First-principles data

According to rev-vdW-DF2, ordered Hf₀.₅Zr₀.₅SeTe (space group Cm) has an average DOS within approximately ±0.2 eV of the Fermi level of 0.175 states/eV per atom.
At the PBEsol level, the (100) surface of Ru3Pt (space group Imm2) (6.8 Å film) shows an average DOS within approximately ±0.2 eV of the Fermi level of 1.324 states/eV per atom.
According to LDA, the (001) face of Zr₂N (space group P4₂/mnm) (6.6 Å thick) has an average DOS within approximately ±0.2 eV of the Fermi level of 0.892 states/eV per atom.
According to PBE+D3(BJ), the (100) face of SrGa₄ (space group I4/mmm) (4.4 Å thick) (remark: doubtful) has an average DOS within approximately ±0.2 eV of the Fermi level of 0.577 states/eV per atom.
According to PBE, the (010) surface of Ni2GeSi (space group Pmn21) (16.0 Å film) has an average DOS within approximately ±0.2 eV of the Fermi level of 0.462 states/eV per atom.
At the vdW-DF-cx level, the (101̄0) face of CoAu₃Cu₂Sn₆ (space group P3̄m1) (10.8 Å thick) shows an average DOS within approximately ±0.2 eV of the Fermi level of 0.539 states/eV per atom.
According to PBE, the (110) surface of SnIrO4 (space group I41md) (6.9 Å film) has an average DOS within approximately ±0.2 eV of the Fermi level of 0.388 states/eV per atom.
At the LDA level, the (100) face of Ba₂Ca₅ (space group C2/m) (19.7 Å thick) shows an average DOS within approximately ±0.2 eV of the Fermi level of 1.258 states/eV per atom.
According to r2SCAN, Al₄N₃P (space group P3m1) has an average DOS within approximately ±0.2 eV of the Fermi level of 0.035 states/eV per atom.
At the PBE level, the (100) face of ordered PdGe₀.₅Si₀.₅ (space group Pmn2₁) (3.4 Å thick) (remark: doubtful) shows an average DOS within approximately ±0.2 eV of the Fermi level of 0.279 states/eV per atom.
At the PBE level, the (110) face of beta1-NiZn (9.6 Å thick) shows an average DOS within approximately ±0.2 eV of the Fermi level of 0.406 states/eV per atom.
At the PBE level, a (112̄0) surface slab of PtCu (~10 Å thick ({110} of the parent cubic lattice), outermost Cu replaced by Ni) shows an average DOS within approximately ±0.2 eV of the Fermi level of 0.903 states/eV per atom, a spin polarisation of the electronic states near the Fermi level of -43.18 % and a max. atomic spin moment ms of 0.823 μ_B.